Al2BAs3 (I-4m2) (-1.5% biaxial strain in the (110) plane, other dimensions held) was studied in GGA-PBEsol, where its mean nearest-neighbour distance equals 2.278 angstrom, its shortest center-to-vertex distance in the B coordination polyhedron equals 2.172 angstrom and its maximum first-shell bond length around boron equals 2.172 angstrom. Within GGA-PBEsol, AlB2N2P (I-4m2, tetragonal) ([100] axis strained by -3.6%, remaining dimensions unchanged) is found to have a mean nearest-neighbour distance of 1.737 angstrom, a shortest center-to-vertex distance in the B coordination polyhedron of 1.660 angstrom and a maximum first-shell bond length around boron of 1.903 angstrom. B11 CuTi (ε_biax = +3% in the (001) plane, all other strains zero) was studied in GGA-PBEsol, where its mean nearest-neighbour distance equals 2.621 angstrom, its shortest center-to-vertex distance in the Ti coordination polyhedron equals 2.654 angstrom and its maximum first-shell bond length around titanium equals 3.170 angstrom. Within GGA-PBEsol, ordered In0.75Al0.25As (P-4m2, tetragonal) (constrained to the In3AlP4 lattice) is found to have a mean nearest-neighbour distance of 2.482 angstrom and an average of the 4 shortest interatomic distances from the As site of 2.501 angstrom. Within GGA-PBEsol, hcp cadmium (applied [0001]–[11-20] shear of +1.5%) is found to have a mean nearest-neighbour distance of 2.967 angstrom, a shortest center-to-vertex distance in the Cd coordination polyhedron of 2.967 angstrom and a maximum first-shell bond length around cadmium of 3.251 angstrom. Within GGA-PBEsol, C2GeZr (P3m1, trigonal) (constrained to the ZrSiC2 lattice) is found to have a mean nearest-neighbour distance of 1.989 angstrom and an average of the 4 shortest interatomic distances from the Ge site of 1.994 angstrom. Within r²SCAN, LuO3P (R-3c, rhombohedral) (constrained to the LuBO3 lattice) is found to have a mean nearest-neighbour distance of 1.712 angstrom and an average of the 3 shortest interatomic distances from the P site of 1.605 angstrom. Within GGA-PBEsol, Ni3Pb2Se2 (R-3m, rhombohedral) (constrained to the Ni3Pb2S2 lattice) is found to have a mean nearest-neighbour distance of 2.404 angstrom and an average of the 3 shortest interatomic distances from the Se site of 2.257 angstrom.